Calculated properties

rev-vdW-DF2 predicts that an ordered monolayer of the alcohol C12H26O (R-OH → RO* + ½ H2, R = dodecyl) on bare W(110) (3.54 molecules per nm², 1 per cell) (remark: this kind of calculation missed its lab check; such tilts were far too large) has a chain tilt θ$_t$ away from the perpendicular to the surface of 52 degrees.